Calculated properties

K3SbS4 (I-43m), (110) surface by DFT-r2SCAN (remark: may be polar) -> surface energy γ 0.7 J/m2
tellurium disulfide (0001) surface (#166) by r2SCAN+rVV10 -> surface energy γ 0.1 J/m2
Ni2O(SO4) (#12), (001) surface by r2SCAN+U -> surface energy γ 0.5 J/m2
ThMgC (001) surface (#129) by DFT-r2SCAN -> surface energy γ 0.9 J/m2
Y2IrO6 (011) surface (#14) by DFT-r2SCAN -> surface energy γ 0.8 J/m2
Ga2AlAsS3 (001) surface (#8) by r2SCAN+rVV10 -> surface energy γ 0.7 J/m2
K2NaAlO3 (110) surface (#12) by DFT-r2SCAN -> surface energy γ 0.5 J/m2
Mg2Cd3TeS4 (P21), (100) surface by DFT-r2SCAN -> surface energy γ 0.4 J/m2
ZrCrMn (10-2) surface (#6) by DFT-r2SCAN -> surface energy γ 2.0 J/m2
Fe6Ga (111) surface (#12) by DFT-r2SCAN -> surface energy γ 2.5 J/m2
LiLa4CuO8 (111) surface (#65) by DFT-r2SCAN -> surface energy γ 1.1 J/m2
Cu3Au-type MnZn3 (111) surface by DFT-r2SCAN -> surface energy γ 1.1 J/m2
HfNiGa (0001) surface (#189), no spin by DFT-r2SCAN -> surface energy γ 2.3 J/m2
V4Zn5 (310) surface (#139) by DFT-r2SCAN -> surface energy γ 1.9 J/m2
Mg2ZnSe2S (Cmc21), (110) surface by DFT-r2SCAN -> surface energy γ 0.5 J/m2
NbNi12Sb3 (001) surface (#123) by DFT-r2SCAN -> surface energy γ 1.5 J/m2
Tb4Rh7Sb6 (111) surface (#229) by DFT-r2SCAN -> surface energy γ 1.1 J/m2
V3Ru4Si (R-3m), (01-15) surface by DFT-r2SCAN -> surface energy γ 2.6 J/m2
PbCu2Se2S (001) surface (#36) by DFT-r2SCAN -> surface energy γ 0.2 J/m2
CoC5H5O4NS·3H2O (10-1) surface (#4) by r2SCAN+rVV10 (remark: perhaps lowered by a distortion) -> surface energy γ 0.3 J/m2
Hf6Fe5Cu (001) surface (#71) by DFT-r2SCAN -> surface energy γ 2.1 J/m2
Ti4Tc3Pt (Pmmm), (112) surface by DFT-r2SCAN -> surface energy γ 2.6 J/m2
brownmillerite (tetracalcium aluminoferrite), (010) surface by DFT-r2SCAN (remark: may be polar) -> surface energy γ 2.0 J/m2
CaFe2O4-type strontium indate (001) surface by DFT-r2SCAN -> surface energy γ 1.2 J/m2
La3Ni4Ga4 (I-43m), (211) surface by DFT-r2SCAN -> surface energy γ 1.2 J/m2
LiMgAlH6 (P321), (03-32) surface by DFT-r2SCAN -> surface energy γ 0.6 J/m2
ordered Sr0.5Ca0.5P (11-21) surface (#189) by DFT-r2SCAN (remark: may be polar) -> surface energy γ 0.9 J/m2
TiVN (111) surface (#31) by DFT-r2SCAN -> surface energy γ 2.6 J/m2
V2GeC (P63/mmc), (0001) surface by DFT-r2SCAN -> surface energy γ 2.2 J/m2
Bi2InSe4I (130) surface (#63) by r2SCAN+rVV10 -> surface energy γ 0.4 J/m2
CoZn3 (21-30) surface (#194) by DFT-r2SCAN -> surface energy γ 1.2 J/m2
Hf5ZnSb3 (P63/mcm), (11-22) surface by DFT-r2SCAN -> surface energy γ 1.4 J/m2